An O atom (bonded to C; O-C 1.15 Å) of intact adsorbed Mo(CO)6 on bare hexagonal La2O3(0001) (coverage 0.83 per nm²) was studied in r2SCAN ΔSCF on r2SCAN+rVV10 geometries (remark: its lab check passed, but had no case like this; a bond of the surface opens; a little less sure, as it converged slowly), where its O 1s binding energy (referenced to the vacuum level of the adsorbate-free surface, calibrated to one measured line) equals 537.37 eV. Within DFT (r2SCAN), an In atom (bonded to 6 O; 3.99 Å from the defect) at an O vacancy holding one H (charge -1; as H on metal; the missing O was bonded to 2 In, 1 Ga and 1 Zn; nearest metals Zn at 1.8 Å, Ga at 2.0 Å, In at 2.2 Å, In at 2.6 Å and In at 3.3 Å) in amorphous In-Ga-Zn-O (In:Ga:Zn = 3:2:1) (remark: such values missed their lab check, which had only other elements; a learned potential made the glass; it may ionize in a larger cell; metals trap two of the electrons, and in HSE06 such forms are almost never as stable as charge +1; includes a lasting rearrangement of the glass) is found to have a ¹¹⁵In NMR quadrupolar coupling parameter C_Q of 127 MHz and a η (EFG) of 0.31. a polar tetragonal (P4mm) PbZr0.5Ti0.5O3(001) slab between the (001) faces of two short-circuited palladium electrodes (16 cation planes thick, ending in (Zr,Ti)O2 below and PbO above, ordered alloy, fcc Pd strained to fit the film, single domain, polarized away from the top interface, planes counted from the interface that the polarization points away from) was studied in r2SCAN+rVV10 (remark: not checked against measurements; an interface reacted), where its DOS at the Fermi level in cation layer 1 equals 0.068 per eV per cation, its DOS at the Fermi level in cation layer 2 equals 0.015 per eV per cation, its DOS at the Fermi level in cation layer 3 equals 0.0017 per eV per cation, its DOS at the Fermi level in cation layer 4 equals 0.00061 per eV per cation, its DOS at the Fermi level in cation layer 5 equals 8.6e-05 per eV per cation and its DOS at the Fermi level in cation layer 6 equals 3e-05 per eV per cation. the aqueous equilibrium [Ge(HPO4)(OH)3]⁻ + H3PO4 + H2O ⇌ [Ge(H2PO4)2(OH)3(H2O)]⁻ (ligand, in any protonation state: phosphate) was studied in r2SCAN-D4/SMD//B3LYP-D4 with 12 explicit outer waters (remark: not checked against measurements, and ωB97M-V/SMD's mean absolute error on binding constants is 2.5 log units), where its logarithm of the equilibrium constant (log_10 K) at 25 °C equals 6.7.